Task: estimate the r2SCAN + SOC result for holes in molybdenum dinitride (P-6m2) (remark: The undoped crystal's own electrons and holes change the coefficient by 10 μV/K or more up to 10¹⁸ per cm³ at 900 K, and the second set's often at heavier doping and lower temperature too. Those values hang on the gap, and on giving electrons and holes the same relaxation time. r2SCAN usually makes a gap too narrow. HSE06 gives these bands a gap of 1.17 eV).
Answer: Seebeck coefficient (1e+18 cm⁻³ doping, 900 K) 542 μV K⁻¹, Seebeck coefficient (1e+19 cm⁻³ doping, 900 K) 392 μV K⁻¹, Seebeck coefficient (1e+20 cm⁻³ doping, 900 K) 216 μV K⁻¹ and Seebeck coefficient (1e+21 cm⁻³ doping, 900 K) 101 μV K⁻¹